Calculations on RuWO5 (Cc) with r2SCAN+rVV10 yield a formation energy per atom of -1.80 eV per atom.